DFT results

gas-phase reaction HfHCl3 → HfHCl2 + Cl
functional: PBE0-D3(BJ)
Hf-L bond length in the reactant (L = leaving ligand, bound through Cl): 2.302 Å
total Wiberg-Mayer bond order to the dissociating ligand: 1.09
k_rel (relaxed force constant) of the bond undergoing dissociation: 259 N/m
Σq_Bader over the atoms of the leaving ligand, reactant state: -0.62 e
electronic dissociation energy to unrelaxed fragments: 546 kJ mol⁻¹